Calculated properties

With r²SCAN, we obtain for Ta$_2$Au$_3$ (I4/mmm) (uniaxial [100] strain of +2%) a density of states N(E) averaged over approximately E$_F$ ± 0.2 eV of 0.580 states/eV per atom and a uniaxial normal stress (compression negative) of 4.081 GPa.